{"compound": "amorphous multicomponent oxide with In, Ga and Zn cations in a mole ratio of 3:2:1", "system": "O atom (bonded to 2 In and 2 Ga at 1.93 to 2.47 Å), non-defective cell, melt-quench realization 7", "method": "r2SCAN with semicore states", "remark": "such values missed their lab check; a learned potential made the glass", "quadrupole coupling C_Q of ¹⁷O [MHz]": -2.54}
{"compound": "amorphous In-Ga-Zn oxide (In:Ga:Zn = 3:1:2)", "system": "O atom (bonded to 1 In, 1 Ga and 2 Zn; 2.86 Å from the defect) at interstitial H (charge -1; as a hydroxyl; nearest metals Ga at 2.3 Å, Zn at 2.6 Å, In at 2.7 Å, Ga at 2.8 Å and In at 2.8 Å)", "method": "LAK on r2SCAN geometries", "remark": "such values missed their lab check; a learned potential made the glass; it may ionize in a larger cell; metals trap two of the electrons, and in HSE06 such forms are almost never as stable as charge +1", "quadrupole coupling C_Q of ¹⁷O [MHz]": 1.84}
{"compound": "amorphous In-Ga-Zn oxide (In:Ga:Zn = 3:1:1)", "system": "O atom (bonded to 1 In, 1 Ga and 1 Zn; 3.85 Å from the defect) at an O vacancy (charge 0; the missing O was bonded to 4 In; nearest metals In at 1.8 Å, In at 1.9 Å, In at 2.3 Å, In at 2.8 Å and Zn at 3.8 Å)", "method": "LAK on r2SCAN geometries", "remark": "such values missed their lab check; a learned potential made the glass; the structure isn't a minimum in HSE06; includes a lasting rearrangement of the glass", "quadrupole coupling C_Q of ¹⁷O [MHz]": 5.12}
{"compound": "amorphous gallium-zinc oxide (1:1 Ga:Zn)", "system": "O atom (bonded to 2 Ga and 1 Zn; 3.59 Å from the defect) at an O vacancy holding one H (charge +1; as H on metal; the missing O was bonded to 1 Ga and 2 Zn; nearest metals Zn at 1.6 Å, Zn at 1.9 Å, Ga at 2.8 Å, Ga at 3.2 Å and Ga at 3.4 Å)", "method": "LAK on r2SCAN geometries", "remark": "such values missed their lab check; a learned potential made the glass; includes a lasting rearrangement of the glass", "quadrupole coupling C_Q of ¹⁷O [MHz]": 5.26}